## atomic H adsorbed on bare Ru(0001), coverage 0.99 per nm²
RPBE results
shortest bond length between an H atom of the adsorbate and an Ru atom of the surface: 1.90 angstrom